Ti(NMe2)4 adsorbed on fluorinated monoclinic ZrO2(-111), with 18.0 F per nm², coverage 0.75 per nm², intact by r2SCAN+rVV10 (remark: the surface is metastable, as it has a lower form; a bond of the surface opens) -> shortest interfacial N-Zr bond, adsorbate N to substrate Zr 2.29 Å, largest Ti-N bond length change, adsorbed minus free molecule 0.339 Å, largest C-N bond length change, adsorbed minus free molecule 0.053 Å, largest C-H bond length change, adsorbed minus free molecule -0.015 Å